Calculated properties

Formula & Symmetry & System & Theory & Result \\
\hline
RhTbSr3O6 & R-3c, rhombohedral & T = 600 K & r²SCAN & 50% thermal conductivity accumulation frequency at 100 nm grain size 77 cm^-1; 90% thermal conductivity accumulation frequency at 100 nm grain size 203 cm^-1 \\
Co2MoB4 & Immm, orthorhombic & - & r²SCAN & EPC constant λ 0.18; share of the total EPC constant due to the three lowest-frequency phonon branches 27 %; SC transition temperature (Tc) 0.00 K; Tc (anisotropic) 0.00 K; γ (with electron-phonon mass enhancement) 4.9 mJ/(K² mol of formula units); total density of states at EF (spin up + spin down) 0.25 per eV per atom \\
Sr2CaPtO6 & P21/c & at 300 K & r²SCAN & median mean free path of heat carriers 25 nm; median phonon group velocity (heat-carrying modes) 2.7 km/s; median relaxation time τ of the heat carriers 8.9 ps \\
GaZnAgTe3 & Cm, monoclinic & - & r2SCAN+rVV10 and r2SCAN & stiffness coefficient c44 23.6 GPa; stiffness coefficient c55 20.8 GPa; stiffness coefficient c66 13.7 GPa; stiffness coefficient c15 -0.9 GPa; stiffness coefficient c25 -5.4 GPa; stiffness coefficient c35 8.3 GPa \\
ordered In0.125Ga0.875Sb & F-43m, cubic & - & r2SCAN+rVV10 & average frequency weighted by the In partial VDOS 127 cm^-1; average frequency weighted by the Ga partial VDOS 161 cm^-1; average frequency weighted by the Sb partial VDOS 129 cm^-1 \\
LiNbO3-type lithium tantalate & - & - & r²SCAN & linear strain along a (%) per 1% increase in volume 0.38; % change in c per 1% change in cell volume 0.23 \\
Co2Si-type dinickel germanide & - & Ni 2p core level, reference: NiAl, in space group 221 & r²SCAN & binding energy with respect to EF 852.61 eV; binding energy shift ΔEB -0.19 eV; initial-state core-level shift -0.07 eV; screening contribution to the core-level shift -0.12 eV \\
Zn2CuF8 & C2/m, monoclinic & T = 300 K & r²SCAN & median group velocity vg of the heat carriers in the direction of maximum thermal conductivity 2.1 km/s; median heat-carrier lifetime in the most thermally conductive direction 2.8 ps \\